DFT results

The Cl_O defect in cubic strontium titanium oxide (space group #221) was studied in HSE06 (remark: further charges may be stable; The perfect crystal gains by a distortion that a defect or a carrier set off in another calculation, so it is probably unstable at 0 K, and these numbers are for the undistorted form), where its charge-state transition level (+1/0) referenced to the VBM equals 3.34 eV and its charge-state transition level (+1/0) under the CBM equals 0.00 eV.